{"formula": "Ta at the Σ5 symmetric tilt grain boundary on the (210) plane with [001] tilt axis in fcc Rh", "case": "substituting for Rh 1.9 Å from the boundary plane, one solute atom per 0.81 nm²", "xc": "r²SCAN", "remark": "this method missed its lab check", "E_seg vs. substitutional solute in bulk Rh (E_seg < 0: segregation favored) [eV]": -0.04}